- rhombohedral Al3B4N6As (space group R3m, No. 160), P(N) (site 1 of 6), 16.7% P: SCAN density of states within about 0.4 eV of the Fermi level 0.037 states/eV per atom
- Ca2Pd3Sb4 (space group I4/mmm): r²SCAN lattice constant a 4.515 Å, lattice constant c 41.57 Å